At the vdW-DF2 level, C22H18B2 (space group P21/c) (remark: doubtful) shows a hole mass (harmonic mean over directions) of 3.425 m_e.

According to rVV10, C₄H₅IN₂O (space group #2) (-4.5% biaxial strain in the (010) plane) has a hole mass (harmonic mean over directions) of 2.615 m_e, an energy relative to the unstrained cell of 5.441 meV/atom and a mean in-plane stress, positive in tension of -1.807 GPa.

According to PBEsol, In₂LaNaI₆ (space group #146) (-4.5% uniaxial strain along [0001], other dimensions held) has a hole mass (harmonic mean over directions) of 1.347 m_e, an energy relative to the unstrained cell of 4.385 meV/atom and a uniaxial stress, positive in tension of -0.674 GPa.

According to PBEsol, ordered Cs₀.₅K₀.₅Te₀.₅Se₀.₅ (space group #156) (+2.4% uniaxial strain along [11-20], other dimensions held) has a hole mass (harmonic mean over directions) of 1.499 m_e, an energy relative to the unstrained cell of 1.433 meV/atom and a uniaxial stress, positive in tension of 0.583 GPa.

According to PBEsol, oxide argyrodite Li₆PO₅Br (+0.5% biaxial strain in the (001) plane) (remark: doubtful) has a hole mass (harmonic mean over directions) of 2.418 m_e.

According to rVV10, SbSe₂ (space group #12) (-1% biaxial strain in the (001) plane) has a hole mass (harmonic mean over directions) of 0.216 m_e, an energy relative to the unstrained cell of 1.558 meV/atom and a mean in-plane stress, positive in tension of -0.848 GPa.

At the PBEsol level, AgNa₂P (space group #63) shows a hole mass (harmonic mean over directions) of 0.479 m_e.

According to rVV10, C₅₁H₃₃Cl₃O₄S₄ (space group #1) (at 2 GPa) has a hole mass (harmonic mean over directions) of 3.983 m_e.